First-principles data

* Sc$_3$ZrC$_2$Sb$_2$ (P3m1, trigonal): r²SCAN mean Bader charge (Sc) 1.63 e, mean Bader charge (Zr) 1.69 e, mean Bader charge (C) -2.24 e, mean Bader charge (Sb) -1.06 e
* Hf$_3$Zr$_3$RhBi$_2$ (P-62m, hexagonal): r²SCAN quadrupole coupling size (Bi) 25.4 MHz, highest NQR line (Bi) 4.24 MHz